Sc₆SiS₅ (C2/m) / r2SCAN / net spin moment 0.0 μB per atom
(100) Nb₄Ba₃O₁₃ surface (C2/c) / HSE06, as a correction to r²SCAN (remark: about 0.7 eV more on a face of like energy) / HSE06 depth of the valence band maximum below the vacuum level 7.01 eV / depth of the HSE06 conduction band minimum below the vacuum level 1.29 eV